DFT results

At the HISS level, a TiTa₆W₅(001) slab in Immm, #71 (slab thickness = 20.5 Å) shows a density of states within about 0.2 eV of the Fermi level of 0.657 states/eV per atom.